Computed values

[PBEsol+D3(BJ)] Ba2P7Br (P2_1/m, no. 11), P_i[0], 40-atom simulation cell, with respect to the elemental phases (remark: doubtful: it includes the strain energy of another functional's geometry): formation enthalpy = 1.24 eV
[WC] (101) L10 VRh surface, 10.8 Å slab (remark: doubtful: the cells may differ in a second way, such as a distortion that only some of them made, so their differences needn't come from the stated change): electronic DOS in a window of about ±0.2 eV centered on the Fermi energy = 0.883 states/eV per atom
[GGA-PBEsol] HfTiSi2O8 (Pm, no. 6), N_O (site 8 of 8), 1 out of 32: ΔE_sub = 4.59 eV
[rev-vdW-DF2] La5Pt2Sn (Fmmm, no. 69), Sn_Pt[0] (site 2 of 2), 32-atom supercell: electronic DOS in a window of about ±0.4 eV centered on the Fermi energy = 1.078 states/eV per atom
[rVV10] TiSnSe4 (P2/c, no. 13): electronic DOS in a window of about ±0.4 eV centered on the Fermi energy = 0.373 states/eV per atom, shear modulus (VRH average) = 15.95 GPa, Hill-averaged Young's modulus = 41.63 GPa, Voigt-Reuss-Hill Poisson ratio ν_VRH = 0.305
[GGA-PBEsol] In3AsS3 (Cm, no. 8): atomic volume = 27.5 A^3/atom
[vdW-DF2] SnHg3S4 (I-42m, no. 121), In_Sn, 1 out of 4: calculated occupied-unoccupied gap = 0.000 eV
[N12] (110) CoV surface (Pm-3m, no. 221), 12.1 Å slab: electronic DOS in a window of about ±0.2 eV centered on the Fermi energy = 1.349 states/eV per atom, spin polarisation in the vicinity of the Fermi level = 41.78 %, largest local magnetic moment (spin contribution) = 1.169 μB